DFT results

[r²SCAN+U] MgMn4Ta4Nb4O24 in P1: bulk over shear modulus = 2.29, longitudinal sound speed = 5.84 km/s, transverse sound speed = 3.07 km/s, mean sound speed = 3.43 km/s, Debye temperature = 448 K, minimum lattice thermal conductivity = 1.3 W/(m K)
[DFT-r2SCAN] BaCuIn2Sn in I4mm, #107: states at the Fermi level per eV per atom of its element (Ba 5d) = 0.34, states at the Fermi level per eV per atom of its element (Cu 3d) = 0.091, states at the Fermi level per eV per atom of its element (In 5s) = 0.092, states at the Fermi level per eV per atom of its element (In 5p) = 0.29, states at the Fermi level per eV per atom of its element (Sn 5s) = 0.012, states at the Fermi level per eV per atom of its element (Sn 5p) = 0.42
[DFT-HSE06] LiTCB in P-43m, #215: calculated least direct gap = 8.13 eV, calculated band gap with spin-orbit coupling = 8.02 eV
[r²SCAN+U] Tl4WF7 in C2/m: mean spins with what they induce (W) = 3 μB
[GW (G₀W₀@r²SCAN)] potassium pentavanadate in P31m, #157: calculated least direct gap = 3.87 eV, quasiparticle weight at valence top = 0.71, quasiparticle weight at conduction bottom = 0.71
[DFT-HSE06] NiCoPuO6 in P-31c, #163: calculated band gap = 2.2 eV
[DFT-r2SCAN] La2Rh2PtSi3 in Amm2: interband ε2 (3 eV) = 12, interband ε2 (5 eV) = 8.1
[r²SCAN+rVV10] KNa2SbSe4 in I-42m, #121: mean electron mass = 0.74 electron masses
[DFT-r2SCAN] Pd9Ag2Sn in P4/mmm, #123: unscreened plasma energy of free electrons = 4.06 eV, least unscreened plasma energy over polarisations = 3.84 eV, plasmonic quality −ε1/ε2 at 633 nm = 0.66, sunlight absorbed by an opaque piece = 31 %, daylight through a 10 nm film = 27 %, width of hyperbolic range = 0.00 eV
[r²SCAN+U+rVV10] K3Na3CrBr8 in C2/m, #12: volume = 31 Å³ per atom
[DFT-r2SCAN] Sc4ZnGa in P2_1/m, #11: plasma frequency = 2.04 eV, rms Fermi velocity = 2.06 ×10⁵ m/s, resistivity times mean free path = 26.1 ×10⁻¹⁶ Ω m², lowest plasma frequency = 1.78 eV, highest plasma frequency = 2.25 eV, resistivity times mean free path along best axis = 22.1 ×10⁻¹⁶ Ω m²
[DFT-r2SCAN] ScMgIrCu in F-43m, #216: interband ε2 (0.5 eV) = 53, interband ε2 (0.75 eV) = 44, interband ε2 (1 eV) = 38, interband ε2 (1.25 eV) = 25, interband ε2 (1.5 eV) = 17, interband ε2 (2 eV) = 9.5